Calculated properties

formula	symmetry	case	method	result
tetragonal NbSi7C8	P-4m2, no. 115	Al_Si (site 3 of 3), 1 out of 14	PBEsol	average DOS within approximately ±0.4 eV of the Fermi level 0.212 states/eV per atom
tetragonal SnIr2U2	P4/mbm, no. 127	V_U^×, 30-site supercell	rVV10	average DOS within approximately ±0.4 eV of the Fermi level 1.865 states/eV per atom; spin polarisation near the Fermi level 33.58 %; total spin magnetic moment of the cell 7.718 Bohr magnetons; highest spin moment of any atom 0.961 Bohr magnetons
MAX-phase AlTi2N	-	-	v2-sregTM	average DOS within approximately ±0.4 eV of the Fermi level 0.439 states/eV per atom
rhombohedral Al2AsSb	R-3m, no. 166	H_i^×, 28-site supercell	r2SCAN	average DOS within approximately ±0.4 eV of the Fermi level 0.310 states/eV per atom